Hg4STe3 (P3m1)
functional: PET-OMat-S (machine-learned potential)
bulk modulus: 36 GPa

tetragonal NiRu₄ (No. 139)
functional: PET-OMat-S (machine-learned potential)
bulk modulus: 256 GPa

PtNiAl2 (P4/mmm)
functional: DFT (LDA)
bulk modulus: 206 GPa

tetragonal Hf₄Fe₂IrRh (No. 123)
functional: PET-OMat-S (machine-learned potential)
bulk modulus: 172 GPa

monoclinic WSTe (No. 10)
functional: rVV10
bulk modulus: 47 GPa

rhombohedral Sc₄NiAu₂Ga (No. 166)
functional: MACE-MPA-0 (machine-learned potential)
bulk modulus: 85 GPa

monoclinic ZnGa₂SnN₄ (No. 6)
functional: SOGGA11
bulk modulus: 167 GPa

trigonal CuZrN₂ (No. 156)
functional: DFT-r2SCAN
bulk modulus: 193 GPa

Cu2AlInO4 (R-3m), on the lattice of Cu2InGaO4
functional: DFT-PBEsol
bulk modulus: 128 GPa

rhombohedral Nb₆Mo (No. 148)
functional: PET-OMAD-S (machine-learned potential)
bulk modulus: 160 GPa

tetragonal SrCuGe₃ (No. 107), in the SrPdGe₃ lattice
functional: DFT-HSE06
bulk modulus: 60 GPa

palladium
functional: MEAM (force field)
remark: doubtful: the differences between the cells may be largely numerical noise or rounding
bulk modulus: 196 GPa
measured: bulk modulus 189 GPa (fcc)

rhombohedral Pb₃CdSnTe₅ (No. 166), ordered, space group R3m, 14% unlike pairs
functional: PET-MAD-S 1.6 (machine-learned potential)
bulk modulus: 40 GPa

tetragonal Mg₂SnTe₄ (No. 121)
functional: optPBE-vdW
bulk modulus: 21 GPa

triclinic C₂₀H₁₃Br₂Sb (No. 2)
functional: PET-OMat-S+D3(BJ) (machine-learned potential)
remark: doubtful: it relaxed to a cell whose proportions differ from the given one's by over 8%
bulk modulus: 11 GPa

Rb2InBiCl6 (R3)
functional: MACE-MPA-0 (machine-learned potential)
bulk modulus: 15 GPa

orthorhombic Cd₃Be₂S₅ (No. 44), in the Cd₃Be₂Se₅ lattice
functional: PET-OMat-S (machine-learned potential)
bulk modulus: 30 GPa

rhombohedral TaRh (No. 166)
functional: PET-MAD-S 1.6 (machine-learned potential)
bulk modulus: 216 GPa

Fe2CdSi (P4/mmm)
functional: MACE-MPA-0 (machine-learned potential)
bulk modulus: 81 GPa

PtCuPS2 (Cmc21)
functional: DFT-PBEsol
bulk modulus: 136 GPa

tetragonal Ba₂Al₂O₅ (No. 123), at a pressure of 20 GPa
functional: PET-MAD-S 1.6 (machine-learned potential)
bulk modulus: 216 GPa

RbPbP (P63mc)
functional: DFT-PBEsol
bulk modulus: 25 GPa

tetragonal ScTa₂Ga₄ (No. 139), in the ScV₂Ga₄ lattice
functional: DFT-r2SCAN
bulk modulus: 214 GPa

monoclinic MgSbTe₂Br (No. 12)
functional: DFT-PBEsol
bulk modulus: 26 GPa

CdZn3Te4 (P-4m2)
functional: MACE-MPA-0 (machine-learned potential)
bulk modulus: 43 GPa

triclinic C₄H₅PO₄S (No. 2)
functional: r²SCAN+rVV10
bulk modulus: 10 GPa

Co2Ni (C2/m)
functional: EAM (force field)
bulk modulus: 179 GPa

orthorhombic Hg₂Zn₂STe₃ (No. 47)
functional: MACE-MPA-0 (machine-learned potential)
bulk modulus: 44 GPa

triclinic SrCaMoO₅ (No. 1)
functional: PET-OMat-S (machine-learned potential)
bulk modulus: 60 GPa

hexagonal Zr₂Te (No. 194)
functional: PET-OMat-S (machine-learned potential)
bulk modulus: 86 GPa

orthorhombic Nb₈Fe (No. 69)
functional: MACE-MPA-0 (machine-learned potential)
bulk modulus: 181 GPa

hexagonal VRu₇ (No. 187)
functional: DFT-r2SCAN
bulk modulus: 320 GPa